Calculations on Ca3Cu2O4Cl2 (space group I4/mmm) with r2SCAN+U yield a nearest neighbours (Cu–O) of 1.93 Å, a nearest neighbours (Ca–O) of 2.46 Å and a nearest neighbours (Cu–Cl) of 2.76 Å.
Calculations on TiV2C (space group Cmcm, orthorhombic) with DFT-r2SCAN yield a resistivity times mean free path along worst axis of 21.0 ×10⁻¹⁶ Ω m².
Calculations on Sc6BiP4 (space group Cmcm) with DFT-r2SCAN yield a states at the Fermi level of 0.35 per eV per atom.
With DFT-r2SCAN, we obtain for SrPt2Al2 (space group I4/mmm, tetragonal) a permittivity at 633 nm (ε1) of -16 and a permittivity at 633 nm (ε2) of 14.
With DFT-r2SCAN, we obtain for Sr2AlSi (space group Amm2, orthorhombic) an electrons per atom (filled shells, Al 3p) of 2.8, a band centre from the Fermi level (filled shells, Al 3p) of -1.67 eV, an electrons per atom (filled shells, Si 3p) of 3.7 and a band centre from the Fermi level (filled shells, Si 3p) of -1.81 eV.
With DFT-r2SCAN, we obtain for Hf6Fe2N (space group P21/c, monoclinic) a mean Bader basin volume (Hf) of 17.0 Å³, a mean Bader basin volume (Fe) of 21.8 Å³ and a mean Bader basin volume (N) of 11.7 Å³.
With DFT-r2SCAN, we obtain for the 193Ir Mössbauer spectrum of La5Ir2 (space group C2/c) an isomer shift against Ir metal (Ir) of 2.82 mm/s.
Calculations on YCoSi2 (space group Cmcm, orthorhombic) with DFT-r2SCAN yield an absorption of a small sphere in water (400 to 700 nm) of 16 μm²/μm³ and an absorption of a small sphere in water (700 to 1350 nm) of 8.2 μm²/μm³.
With r2SCAN+rVV10, we obtain for Rb6I5Cl (space group C2/m) a volume of 46.2 Å³ per atom.
With DFT-r2SCAN, we obtain for Cs3(AsF6)F (space group P4/mbm, tetragonal) a volume of 20.5 Å³ per atom.
Calculations on Mg2ZnSeS2 (space group Cmc21, orthorhombic) with r2SCAN shifted to the HSE06 gap yield an onset of direct absorption at 1 per μm of 3.85 eV, a computed onset above band gap of 0.04 eV, an onset of direct absorption at 10 per μm of 4.89 eV, a direct absorption at 589 nm of 0.00 per μm and an efficiency of an ideal solar cell 0.5 μm thick by direct absorption of 0.2 %.
Calculations on Pt8In2Bi (space group P4/mmm, tetragonal) with DFT-r2SCAN yield a nearest neighbours (Pt–Bi) of 2.80 Å, a nearest neighbours (Pt–In) of 2.83 Å and a nearest neighbours (Pt–Pt) of 2.83 Å.
With r2SCAN+rVV10, we obtain for Cs5In(P2Se6)2 (space group P42/m, tetragonal) an electron effective mass of 0.86 electron masses.
Calculations on HfFe4Al (space group F-43m, cubic) with DFT-r2SCAN yield a sizes of spin moments (with spin-orbit coupling, Hf) of 0.52 μB, a sizes of spin moments (with spin-orbit coupling, Fe) of 2.24 μB and a net spin moment (with spin-orbit coupling) of 7.46 μB per formula unit.
With DFT-r2SCAN, we obtain for Sc4Ga5Si2 (space group P2/m, monoclinic) an interband ε2 (0.5 eV) of 71, an interband ε2 (0.75 eV) of 45, an interband ε2 (1 eV) of 37, an interband ε2 (1.25 eV) of 26, an interband ε2 (1.5 eV) of 22 and an interband ε2 (2 eV) of 21.
With DFT-r2SCAN, we obtain for TiNiC (space group P-62m, hexagonal) a shear modulus of 140 GPa, a Young's modulus of 358 GPa, a Poisson ratio of 0.28, a density of 6.82 g/cm³, a hydrostatic bulk modulus of 272 GPa and a universal anisotropy index of 0.04.